First-principles data

[PBE+D3(BJ)] SSe3W2 (space group P3m1, #156): theoretical electronic band gap = 0.80 eV
[PBE+D3(BJ)] Ga5AlP5As (space group Cm) (remark: doubtful: it includes the strain energy of another functional's geometry): ΔEf = -0.24 eV/atom
[GW (G0W0@PBE)] AsB2Sb (space group P-4m2, #115), +2% (001) biaxial strain, out-of-plane dimension fixed: theoretical smallest direct gap = 1.292 eV
[GGA-PBE] NiPd2PtSi4 (space group Pm, #6), biaxial ε∥ = +0.8%, (100) plane: electronic density of states near the Fermi level (within about 0.2 eV) = 0.293 states/eV per atom, strain energy Es = 1.639 meV/atom, average of the two in-plane principal stresses (tension taken as positive) = 2.216 GPa
[GGA-PBE] TiBr3 (titanium(III) bromide), freestanding sheet: work function φ = 4.84 eV
[r²SCAN] N6TiZr5 (space group C2/m, #12) (remark: doubtful: it includes the strain energy of another functional's geometry): ΔEf = -1.95 eV/atom
[GGA-PBE] As3Bi7 (space group Cm, #8): atomic volume = 32.6 Å3/atom
[PBE+D3(BJ)] Al3InO6 (space group Cm, #8): ΔEf = -2.61 eV/atom
[GGA-PBEsol] AuCuLi4Sb2 (space group R3m, #160), biaxial ε∥ = +2%, (0001) plane: strain energy Es = 5.737 meV/atom, average of the two in-plane principal stresses (tension taken as positive) = 2.722 GPa
[PBE0@PBE] Cd3S5SeZn3 (space group Cm, #8), biaxial ε∥ = +1%, (001) plane: theoretical electronic band gap = 3.05 eV
[GGA-PBEsol] Li2O6SbTa (space group R3, #146): low-frequency dielectric constant = 23.2
[LDA] stage-2 C12Li, uniaxially strained by +2.4% along [1-100]: electronic density of states near the Fermi level (within about 0.4 eV) = 0.130 states/eV per atom
[SevenNet-l3i5 (machine-learned potential)] Fe2CoNi3B6 (space group Amm2), -0.75% biaxial strain in the (010) plane: atomic volume = 8.0 Å3/atom
[PET-OMat-S (machine-learned potential)] Co7PdSi4 (space group Pmm2, #25) (remark: without LO-TO splitting): top zone-centre optical mode = 439 cm⁻¹
[GGA-PBE] LiMn6P4 (space group R-3m, #166): total magnetic moment per atom = 1.00 Bohr magnetons per atom
[GGA-PBE] CaGe2O5 (space group P-1), -1.5% uniaxial strain along [010]: distance from O to its farthest first-shell neighbor = 1.988 angstrom, ⟨ε⊥⟩ = 0.745 %
[GGA-PBE] CdSe2Sn, freestanding sheet, uniaxial Δa/a0 = +3% at fixed transverse dimensions, with a the shortest lattice vector (remark: doubtful): conduction band minimum below the vacuum level = 4.34 eV
[r²SCAN] NiSi (space group Pmmn), -4.5% uniaxial strain along [001]: softest optical mode frequency at q = 0 (negative if unstable) = 197.5 cm⁻¹
[PET-OMAD-S (machine-learned potential)] Al8BaCa (space group C2/m, #12) (remark: doubtful): softest optical mode frequency at q = 0 (negative if unstable) = 57.74 cm⁻¹
[PET-OMAD-S (machine-learned potential)] S8SiSn3 (space group R-3m, #166): softest optical mode frequency at q = 0 (negative if unstable) = 64.49 cm⁻¹
[optB86b-vdW] OSW (space group Cmmm, #65): atomic volume = 14.4 Å3/atom
[LDA] FeCoPtRh (space group Pmmm): electronic density of states near the Fermi level (within about 0.2 eV) = 1.175 states/eV per atom, average band velocity magnitude at EF = 3.025 10⁵ m/s, DOS spin polarization near EF = 12.90 %, maximum site-projected spin moment = 2.719 μB
[PET-OMat-S (machine-learned potential)] AgCl2Na (space group R-3m, #166): softest optical mode frequency at q = 0 (negative if unstable) = 69.10 cm⁻¹
[r²SCAN] Lu2NbO8Ta (space group Immm, #71): atomic volume = 12.9 Å3/atom